| Compound | Symmetry | Case | Functional | Remark | Result | experimental value |
|---|---|---|---|---|---|---|
| ordered Zr₀.₅Ti₀.₅O₂ | P2/c | -3% biaxial strain in the (010) plane | r2SCAN | - | directionally averaged hole effective mass (harmonic mean) 1.929 mₑ; avg. in-plane stress (+ = tension) -14.79 GPa | - |
| CSe2 | Pnma | - | HSE06+D3 | - | calculated band gap 3.2 eV | - |
| strontium tantalum oxide (Sr₂TaO₄) | I4/mmm | - | HSE06 | doubtful: it includes the strain energy of another functional's geometry | formation energy per atom -2.9 eV/atom | - |
| cubic zirconium oxide | - | - | HSE06 | - | calculated band gap 5.0 eV | band gap = 5.8 eV (cubic fluorite, indirect) |
| TiNb₂Ga₃ intermetallic | Cmmm | - | r2SCAN | - | mass density 7.657 g/cm³; ⟨dNN⟩ 2.789 angstrom; length of lattice vector a 3.955 angstrom; lattice parameter b 11.91 angstrom; c-axis length 4.078 angstrom; average of the 12 shortest interatomic distances from the Nb site 2.834 angstrom | - |
| Fe₇Co₂ intermetallic | P3̄m1 | +0.5% biaxial strain in the (0001) plane | PBEsol | - | out-of-plane strain normal to (0001) -0.296 % | - |
| selenious anhydride (SeO₂) | P4₂/mbc | +4.5% shear strain between [110] and [001] | B3LYP | - | onset of the high-absorption region (α ≥ 10/μm) 5.767 eV; reflectance at 589 nm 10.88 %; n(589 nm) 1.984; extinction coefficient at 589 nm 0.000; n(193 nm) 2.890; extinction coefficient at 193 nm 0.880 | unstrained SeO2 (P42/mbc): refractive index = 1.76 (at 589 nm) |
| Cd₂SnGeAs₄ | Ama2 | - | vdW-DF-cx | - | D(E) averaged from about 0.4 eV below to about 0.4 eV above EF 0.202 states/eV per atom | - |
| cesium lanthanum lead fluoride (CsLaPbF₆) | P31c | P3 order with 100% unlike pairs | PBEsol | - | electron effective mass 2.47 mₑ | - |
| RhCo₃Ni intermetallic | Imm2 | - | r2SCAN | - | net magnetic moment μ 0.0 μB/atom | - |
| nickel gallium phosphide (Ni₅GaP) | P4/mmm | - | PBEsol | - | V/N 11 A^3/atom | - |
| PbSrSTe | R3m | - | r2SCAN | - | formation energy per atom -1.4 eV/atom | - |
| Ta₅WCo₄ intermetallic | P4/mmm | on the lattice of Ta5WMo4 | MACE-MPA-0 (machine-learned potential) | - | bulk modulus 115 GPa | - |
| AgMnZnAsTe₄ | I4̄ | - | PBEsol+DMFT | - | largest local d moment surviving at long times in the paramagnet 4.792 Bohr magnetons; maximum short-time (τ = 0) d-shell moment 4.815 Bohr magnetons | - |
| HfPdCdAl intermetallic | F4̄3m | - | HISS | - | bulk modulus 134 GPa | - |
| Y₂CoReCSi₂ | Cm | on the lattice of Y2CoMnCSi2 | r2SCAN | - | ⟨dNN⟩ 2.172 angstrom; mean radius of the first coordination shell around the rhenium site 1.875 angstrom | - |
| Sc₅Sn₄ intermetallic | C2/m | - | r2SCAN | - | bulk modulus 72 GPa | - |
| Ni₃In₂Se₂ shandite | - | - | MS-PBEl | - | D(E) averaged from about 0.2 eV below to about 0.2 eV above EF 0.510 states/eV per atom | - |
| MnCr₃Co intermetallic | I4mm | - | PBEsol | - | D(E) averaged from about 0.2 eV below to about 0.2 eV above EF 1.126 states/eV per atom; electron spin polarization in an energy window around EF -6.22 %; largest on-site spin moment 1.368 Bohr magnetons | - |
| ReTe₂Cl₁₂ | P1̄ | -1.2% uniaxial strain along [001] | GW (G₀W₀@r2SCAN) | - | calculated band gap 2.6 eV | - |
| Ag₂MgSiS₄ | Pmn2₁ | - | PBE0 | - | calculated band gap 3.5 eV | - |
| rubidium chloride (RbCl₃) | R3̄m | - | PET-OMAD-S (machine-learned potential) | - | C11 14.16 GPa; C12 10.42 GPa; C13 7.92 GPa; C33 18.38 GPa; C44 0.29 GPa | - |
| lanthanum palladium oxide (La₄PdO₈) | Cmmm | - | HSE06 | - | calculated direct gap Eg,dir 3.029 eV | - |
| Sr₂Au₄AgSn₃ intermetallic | P4̄m2 | +2% biaxial strain in the (001) plane | PBEsol | - | V/N 24 A^3/atom | - |